Calculated properties

triclinic CsMnSn$_3$O$_8$ (cesium manganese tin oxide) in P1, #1
functional: r2SCAN+U
mean Bader basin volume (Cs): 28.9 Å³
mean Bader basin volume (Mn): 8.3 Å³
mean Bader basin volume (Sn): 10.3 Å³
mean Bader basin volume (O): 13.7 Å³

orthorhombic Ti-Cu-Al compound Ti$_6$CuAl$_5$ in Cmmm, #65
functional: r2SCAN
mean Bader charge (Ti): 0.86 e
mean Bader charge (Cu): -1.46 e
mean Bader charge (Al): -0.74 e